- HfMoC2 in R3m, (01-15) surface: r²SCAN surface energy 2.73 J/m²